At the r²SCAN+U level, VCl3 in P-1, No. 2 shows a ρ_calc of 2.65 g/cm³ and an energy above the convex hull of competing phases of -66 meV/atom. In experiments on VCl3 (R-3), the density is 2.87 g/cm³ (X-ray density).

According to DFT (r2SCAN), KNbMnH6 in C2/c, No. 15 has a net magnetic moment μ of 0.0 μB/atom.

At the G₀W₀@r²SCAN level, BeCO3 in I-4 (start: r²SCAN) shows a min. E_g^dir (G0W0, r2SCAN start) of 10.22 eV and a smallest vertical gap minus band gap by single-shot GW on r2SCAN orbitals of 0.24 eV.

According to DFT (r2SCAN), KNaF2 in Fd-3m has a formation energy from the elements of -2.9 eV per atom.

At the r²SCAN+U level, Y2AlCrO6 in P21/c, No. 14 (remark: the magnetic order is undecided) shows a net magnetic moment μ of 0.3 μB/atom.

At the r²SCAN+U+rVV10 level, NiMn12Cl20F6 in P-3, No. 147 shows a formation energy from the elements of -1.8 eV per atom.

At the DFT (r2SCAN) level, ThScSi in I4/mmm, No. 139 shows a maximum local magnetic moment of 0.28 Bohr magnetons, a saturation magnetic polarisation J_s of 0.11 T, an abs((N_↑ − N_↓)/(N_↑ + N_↓)) at E_F of 24 % and an energy change from FM to the most stable non-FM ordering of 3 meV per magnetic atom.

At the PBEsol+DMFT at 600 K level, Sr2CrRuO6 in R-3, No. 148 (double counting: following, kelvin: 600) shows a DMFT magnetic-ion character of the band-edge states (lesser of the two edge values, 0 if there is no gap or a broad band defines it) of 40 %.

At the DFT (PBE) level, MgBeC in F-43m, No. 216 shows a ρ_calc of 2.50 g/cm³ and an E_coh of 4.10 eV per atom.

According to DFT (r2SCAN), TaFeP in P-62m has a net magnetic moment μ of 0.0 μB/atom.

At the PBEsol+DMFT at 600 K with a fixed double counting, paramagnetic level, Fe4BeP in I422, No. 97 (double counting: fixed, kelvin: 600) shows a DMFT bandgap E_g in the PM phase of 0.0 eV, a m*/m_DFT from DMFT of 2.7, a DMFT Sommerfeld coefficient C_el/T per formula unit of 117.4 mJ/(mol K²), a largest persistent on-site moment along one axis in the paramagnetic DMFT solution of 1.2 Bohr magnetons and a maximum root-mean-square z component of the instantaneous local moment in DMFT of 2.07 Bohr magnetons.

According to DFT (PBE), a (110)-oriented cubic ReO3 surface in Pm-3m, No. 221 has a workfunction of 6.4 eV. Experimentally, ReO3 (Pm-3m) has a work function of 6.75 eV (film, polycrystalline).

At the DFT (r2SCAN) level, ZrNb2N4 in P4/mmm, No. 123 shows a formation energy from the elements of -1.3 eV per atom.

At the DFT (r2SCAN) level, Zr5BeSb3 in P63/mcm shows an atomic volume of 20 A^3/atom.

According to r²SCAN+U, NaFe2F6 in Pc, No. 7 has a ρ_calc of 3.59 g/cm³ and an energy above the convex hull of competing phases of 16 meV/atom.

At the rev-vdW-DF2 level, DyI3 in C2/m, No. 12 (remark: 4f moments left out) shows a net magnetic moment μ of 0.0 μB/atom.